DFT results

Calculations on Hf4PdCu [P4/mmm, #123] with SevenNet-0 (machine-learned potential) yield a compression modulus of 130 GPa.
Calculations on LaNiSiN [P4/nmm, #129] with PET-OMAD-S (machine-learned potential) yield a volume per atom of 15.1 Å³ per atom.
With r2SCAN, we obtain for Na2MgHgF6 [R3] (+1% uniaxial strain along [1-100], other dimensions held) an E(ε) − E(0) of 0.417 meV per atom and a σ_uniaxial (tensile > 0) of 1.006 GPa.
Calculations on Ga4BAs3Sb2 [Cm, #8] with r2SCAN yield a volume per atom of 22.9 Å³ per atom.